Q: What does PBE0-D3(BJ)//ωB97X-D3(BJ) give for the gas-phase ion-pair formation e⁻ + GaCl2(NEtMe) → GaCl2⁻ + NEtMe⁺ (rearranged) + e⁻ (remark: not checked against measurements)?
A: The thermodynamic threshold (T = 0 K) is 5.28 eV.

Q: What does PBEsol with a finer k-mesh on r²SCAN+rVV10 geometries give for a short-circuited SrRuO$_{3}$/PbTiO$_{3}$/SrRuO$_{3}$ (001) capacitor with a tetragonal P4mm film and SrO-terminated electrodes (17 cation planes thick, ending in TiO2, at -2% biaxial strain, cubic perovskite SrRuO3 strained to fit the film, abrupt single-domain model) (remark: the same calculation in r2SCAN+rVV10 missed its lab check; sensitive to spin; carriers spilled into the film in r2SCAN+rVV10, so barriers and fields reflect a pinned band edge, not the interface; includes any change in the interface's bonding)?
A: The switching-induced shift of the electron injection barrier (P away from minus toward the electrode) is 1.80 eV.

Task: estimate the transition-state theory on optB88-vdW//r²SCAN+rVV10 result for the reaction O-H* + RuCpEt(CO)2 → O-RuEt(CO)2* + CpH (RuCpEt(CO)2 = dicarbonyl(cyclopentadienyl)(ethyl)ruthenium) on Cu2O(100) with 5.6 bridging OH per nm² (a model of copper's native oxide) (1.43 nm² cell, gas at 10 Pa) (remark: r2SCAN+rVV10 missed its lab check on sticking probabilities; a higher saddle may lie on the way).
Answer: Arrhenius E$_{a}$ of the reaction from the adsorbed state at 250 °C 1.26 eV, log10[k(250 °C)/s⁻¹] for the adsorbed precursor state reacting -0.2, log10 of the rate constant of the reverse reaction in s⁻¹ at 250 °C 10.9 and log10 of the reaction probability per impingement at T = 250 °C -10.7

Task: estimate the PBEsol result for Y-doped wurtzite Al$_{0.83}$Sc$_{0.17}$N with Y on 8.33% of cation sites (stress-free, one quasi-random Al36Sc8Y4N48 cell, uniform polarization reversal through the layered hexagonal structure) (remark: not checked against measurements).
Answer: activation barrier for ferroelectric switching 114.7 meV per formula unit and ΔE between final and initial polarization states, E$_{final}$ − E$_{initial}$, with dopants kept on their original sites 3.5 meV per formula unit

Q: What does ωB97M-V//ωB97X-D3(BJ) give for O atom elimination from FeOF upon gas-phase electron capture to leave the FeF⁻ anion (remark: not checked against measurements; unsure, as CCSD(T) disagrees; a ground state's spin is unsure)?
A: The thermodynamic threshold (T = 0 K) is 2.70 eV.

Q: What does r²SCAN molecular dynamics give for the recoil ejection of F from the surface of clean W(110) + 7.1 F/nm² (kick along the outward normal to the F atom, which has 2 F-W bonds to the surface and is outermost, 0.85 nm² cell at 0 K) (remark: this method missed its lab check on differences between elements' cohesive energies)?
A: The recoil energy threshold is 5.34 eV and the threshold recoil energy / frozen-atom removal energy is 1.01.

Q: What does CCSD(T)//ωB97X-D3(BJ) give for the MoF$_{5}$ + CH$_{3}$F abstraction channel of the gas-phase MoF$_{6}$ + CH$_{3}$ reaction (remark: the same calculation in ωB97M-V missed its lab check on transition metals' reaction enthalpies)?
A: The enthalpy of reaction at 298 K is -102.7 kJ/mol.

Task: estimate the ωB97X-D3(BJ) result for gaseous AlH2Cl (name: chlorodihydridoaluminium).
Answer: central atom–ligand distance d(Al–H) 1.572 Å, Al–Cl distance 2.096 Å, Cl–Al–H interatomic angle 118 ° and H–Al–H angle 125 °

Task: estimate the rev-vdW-DF2 result for O$_{2}$ adsorbed on O-precovered Ir(111) with 5.8 O atoms per nm² (1.03 nm² cell).
Answer: minimum bond length from adsorbed-species oxygen to surface iridium 1.98 Å and intramolecular O–O bond length of the adsorbed species 1.40 Å

Q: What does r2SCAN give for H at the Σ7 (21-30)[0001] symmetric tilt grain boundary in hcp Ru (one solute atom per 0.61 nm²) (remark: not checked against measurements; the host has moments that may be an artifact)?
A: The surface segregation energy from an interstitial site in bulk Ru, solute at its most stable site on either fracture surface (negative if bound) is -0.90 eV.

Task: estimate the r2SCAN result for Cl substituting for Mo at the tetragonal MoSi$_{2}$(110)/Ta-terminated WC-type TaN(0001) coincidence interface (one solute atom per 0.71 nm², matched at 4:9 surface cells, rotated by 0.1°, TaN strained by 2.8% and 2.5%) (remark: not checked against measurements; an idealized interface, with no sites tried inside the TaN; the host has moments that may be an artifact; the conductor would break within itself first).
Answer: energy to move a solute from a substitutional site in bulk MoSi$_{2}$ to the MoSi$_{2}$ fracture surface (negative if bound) -6.86 eV

Q: What does r2SCAN give for an O atom (bonded to 2 In and 1 Ga; to 1 In, 1 Ga and 1 Zn without the defect; 3.16 Å from the defect) at an O vacancy (charge 0; the missing O was bonded to 1 In, 1 Ga and 1 Zn; nearest metals In at 1.4 Å, Zn at 1.9 Å, Zn at 2.7 Å, Ga at 3.1 Å and In at 3.4 Å) in amorphous indium gallium zinc oxide with an atomic ratio of In:Ga:Zn = 4:2:3 (remark: such values missed their lab check; a learned potential made the glass)?
A: The C_Q(¹⁷O) is 5.27 MHz and the quadrupolar asymmetry is 0.59.

Task: estimate the r2SCAN result for Hf on Al's site in θ-Al2O3 (C2/m) (in its lowest form at each charge) (remark: not checked against measurements).
Answer: relaxation volume for q = -1, E$_{F}$ at the VBM 13.0 Å³, relaxation volume for q = -1, E$_{F}$ at the CBM 5.8 Å³, dE_f/dε_∥ ((001) biaxial strain, tension positive, charge state -1, E$_{F}$ = E$_{VBM}$) -290 meV/% and ∂E$_{form}$/∂ε for [100] uniaxial loading with free lateral relaxation, tensile strain positive, charge -1, Fermi energy at the VBM -104 meV/%

Q: What does HSE06 give for the bismuth tantalum sulfide Bi$_{2}$Ta$_{3}$S$_{6}$ (P6$_{3}$/mcm, #193) (r2SCAN structure)?
A: The ballistic-limit conductance per cross-sectional area, current crossing the (0001) plane is 0.132 ×10¹⁵ S/m², the ballistic-limit conductance per cross-sectional area, current crossing the (10-10) plane is 0.221 ×10¹⁵ S/m², the ballistic-limit conductance per cross-sectional area, current crossing the (11-20) plane is 0.224 ×10¹⁵ S/m² and the ballistic-limit conductance per cross-sectional area, current crossing the (10-11) plane is 0.226 ×10¹⁵ S/m².

Task: estimate the rev-vdW-DF2 result for the reaction Rh(acac)(CO)2* → Rh(CO)2* + acac* on Rh(111) precovered with 5.7 NH per nm² (1.57 nm² cell, acac: acetylacetonate) (remark: DFT didn't follow the whole path).
Answer: d(Rh–O) at the transition state for the bond being cleaved 2.67 Å, modulus of the imaginary harmonic frequency of the transition structure on a rigid slab 88 cm^-1, net adsorbate charge at the transition state from Bader analysis -0.90 e and ZPE correction to the forward barrier -0.08 eV

Task: estimate the RPBE//rev-vdW-DF2 result for adsorbed HfCl$_{4}$ on Hf/N-terminated HfN(100) (remark: the same calculation in rev-vdW-DF2 missed its lab check; the program warned about an electronic state).
Answer: E$_{ads}$ (negative if bound) -2.57 eV and formation energy with Hf(s), HCl(g) and H$_{2}$(g) as reference states -8.12 eV

Task: estimate the r²SCAN+rVV10 result for a surface Mo atom (bonded to 2 O and 10 Mo, and to Cl of the adsorbate; 1.1 Å below the adsorbate-free surface's top heavy atom; one of 2 alike) beside the adsorbed product of the step TiCl4 → TiCl3* + Cl* on p(2×1)-O/Mo(110) (0.5 ML, threefold hollow) (coverage 0.89 per nm²) (remark: the product may have lower forms).
Answer: d$_{min}$(Mo–O) 2.03 Å, maximum bond distance r$_{max}$(Mo–O) 2.07 Å, smallest bonded Mo–Mo distance 2.61 Å, Mo-Mo bond length (max) 3.18 Å and Mo–Cl bond length to the adsorbate 2.80 Å

Q: What does B3LYP-D4/C-PCM give for the second transition state for cleavage of the Si–Ge bond in the SiGe cluster model SiH$_{2}$F-GeH$_{3}$ by HF$_{2}$⁻ in water (3 further explicit waters, etchant at 1 mol/L, associative path; at this point: Si-Ge breaks)?
A: The silicon–germanium separation along the bond to the leaving group is 3.030 Å and the imaginary-mode frequency ν$_{i}$ (magnitude) is 86 cm^-1.

Task: estimate the RPBE on r²SCAN+rVV10 geometries result for a ferroelectric o-phase (Pca21) Hf$_{0.5}$Zr$_{0.5}$O$_{2}$ (001) layer between two grounded Mo (110) contacts (8 cation planes thick, ordered alloy, bcc Mo strained to fit the film, abrupt single-domain model, polarization counted from cubic fluorite, with 1/6 O removed for each outermost cation at its top interface, at the top electrode) (remark: the same calculation in r2SCAN+rVV10 missed its lab check; includes any change in the interface's bonding).
Answer: switching-induced shift of the electron injection barrier (P away from minus toward the electrode) 0.17 eV

Task: estimate the ωB97M-V//r²SCAN+rVV10 result for the reaction Hf(NMe2)4 → Hf(NMe2)3* + NMe2* (dissociative adsorption) on bare InAs(110) (1.57 nm² cell) (remark: not checked against measurements).
Answer: energy of adsorption before reaction, with negative values for bound states -2.11 eV and reaction energy ΔE, separated reactants → product, at the most favorable site found -1.13 eV

Q: What does r2SCAN give for Os2Al3-type Ru2Al3(110) under a thin melt-quenched SiO2 layer (layer of 39 atoms per nm², mean of 2 samples, 155 Å² surface cell) (remark: not checked against measurements; a learned potential made the layer)?
A: The k∥-conserving fraction of electron reflection is 0.43 and the interband reflection probability of electrons is 0.49.

Task: estimate the HSE06 on r²SCAN geometries result for a Ga atom (bonded to 4 O; 3.71 Å from the defect) at an O vacancy holding one H (charge +1; as H on metal; the missing O was bonded to 2 Ga and 2 Zn; nearest metals Ga at 1.8 Å, Ga at 1.9 Å, Zn at 2.6 Å, Zn at 3.3 Å and Zn at 3.6 Å) in InGaZnO$_{4}$ (amorphous, low density, 5.24 g/cm³) (remark: such values missed their lab check; a learned potential made the glass).
Answer: ⁷¹Ga quadrupolar coupling constant C_Q -12.3 MHz

Q: What does LAK + Landauer transport give for C at the Σ17 (410)[001] symmetric tilt grain boundary in fcc Cu (interstitial, 3.79 solute atoms per nm²) (remark: the same calculation in r2SCAN missed its lab check on pure metals' clean boundaries; may not be converged)?
A: The RA_doped − RA_clean is 0.431 fΩ m², the area-specific resistance is 0.564 fΩ m², the mean electron reflectance is 39.0 % and the area-normalised Landauer conductance, G/A is 0.6909 ×10¹⁵ S/m².

Task: estimate the r2SCAN result for an extra Al atom in amorphous Al2O3 (mean over cells' lowest sites) (remark: not checked against measurements; a learned potential made the glass; a charge between them is left out, as it didn't stay on the guest).
Answer: transition level (+/3+) above E$_{v}$ 3.14 eV

Q: What does DD-r²SCAN give for Ta$_{Si}$ in zinc blende Si$_{0.5}$Ge$_{0.5}$ (an ordered alloy, net spin 0 μB at charge +1 and 1 μB at charge 0, in a metastable form at charge +1) (remark: such values missed their lab check)?
A: The PL FWHM (0 K, electron capture, initial charge +1) is 0.06 eV.

Task: estimate the PBE0-D3(BJ) result for gaseous Zr(NMe2)3(NEt2).
Answer: shortest centre–ligand Zr–N bond length 2.051 Å, longest center-to-ligand Zr-N distance 2.058 Å, intrinsic atomic orbital charge on the central Zr 1.37 e and atoms-in-molecules (AIM) charge of the central Zr atom 2.39 e

Task: estimate the ωB97M-V//ωB97X-D3(BJ) result for the appearance of I⁺ from gaseous SbH$_{2}$I under electron impact (co-products: SbH$_{2}$ + 2 e⁻) (remark: not checked against measurements).
Answer: thermodynamic threshold (T = 0 K) 12.32 eV

Task: estimate the PBEsol (partly with r²SCAN force constants) + T-matrix and Boltzmann transport result for Mn on C's site in C (Fd-3m) (charge +1, 2 unpaired electrons, no free-carrier scattering, 1e20 defects/cm³) (remark: the same calculation in r2SCAN missed its lab check on dopants that give free carriers; leaves out scattering by the defect's spin or reorientation; from a small supercell, whose images affect the defect strongly).
Answer: average phonon-defect scattering rate at 4 THz 2.3 ns⁻¹, average phonon-defect scattering rate at 6 THz 200 ns⁻¹, average phonon-defect scattering rate at 8 THz 120 ns⁻¹, average phonon-defect scattering rate at 12 THz 64 ns⁻¹, average phonon-defect scattering rate at 16 THz 150 ns⁻¹ and average phonon-defect scattering rate at 24 THz 110 ns⁻¹

Q: What does PBEsol give for a free-standing (110) nanofilm (thickness 1 nm) of Co-Al compound CoAl (Pm-3m, #221) (5 atomic layers) (remark: this method missed its lab check on elements' work functions)?
A: The work function is 4.95 eV.

Q: What does transition-state theory on r²SCAN+rVV10 give for the reaction N-H* + Hf(MeCp)2Me(OMe) → N-Hf(MeCp)2(OMe)* + CH4 (Hf(MeCp)2Me(OMe) = methoxo(methyl)bis(methylcyclopentadienyl)hafnium) at a full inhibitor layer of acetylacetone (enol) (bound by Hacac + NH2* → C5H7O2* + NH3; 3.4 per nm²) on amorphous Si$_{3}$N$_{4}$ with 4.3 NH$_{2}$ and 4.3 NH per 100 Å² of surface (1.16 nm² cell, gas at 10 Pa) (remark: not checked against measurements; from a constrained structure, not a true saddle; its edge-sharing tetrahedra may be unusually reactive; one patch of a glass that a learned potential made; the final products' energy is unknown; the slab has a lower form; with estimated vibrations)?
A: The log10 of the site-normalised net rate (s⁻¹) at 150 °C, parallel reactions not considered is -88.2, the log10 of the site-normalised net rate (s⁻¹) at 250 °C, parallel reactions not considered is -72.2 and the log10 of the site-normalised net rate (s⁻¹) at 350 °C, parallel reactions not considered is -61.4.

Q: What does TASK give for H interstitial near the amorphous HfO$_{2}$/amorphous InGa$_{3}$Zn$_{2}$O$_{8}$ interface (4.9 Å into the amorphous InGa3Zn2O8 from interface 1, bonded to 1 O at charge +1, bonded to 1 Ga + 1 Zn at charge -1) (remark: one site in one model; one charge is only metastable; a charge may be bound only by the small cell; its depth differs with its charge; the same calculation in HSE06 missed its lab check)?
A: The E$_{t}$ − E$_{v}$ (+1/0), a-InGa$_{3}$Zn$_{2}$O$_{8}$ is 5.23 eV.

Q: What does PBE0-D3(BJ) give for the gas-phase reaction AlH3(OH2) → AlH3 + H2O?
A: The reactant Al-O distance to the leaving group is 2.033 Å, the cumulative Wiberg-Mayer bond order of the leaving ligand to the remaining fragment is 0.33, the compliance-based force constant of the bond that breaks is 82 N/m, the net Bader charge on the leaving group in the reactant is 0.00 e and the non-ZPE-corrected dissociation energy to fragments in their unrelaxed geometries is 99 kJ/mol.